r²SCAN+rVV10 predicts that a surface O atom (bonded to 2 Hf, and to C of the adsorbate; 0.2 Å below the adsorbate-free surface's top heavy atom) beside intact adsorbed CO2 on clean monoclinic HfO$_{2}$(001) slab (θ = 0.95 nm⁻²) (remark: the surface is metastable, as it has a lower form) has a shortest bond length O-Hf of 2.30 Å, a longest bond length O-Hf of 2.41 Å and a bond length O-C (to the adsorbate) of 1.30 Å.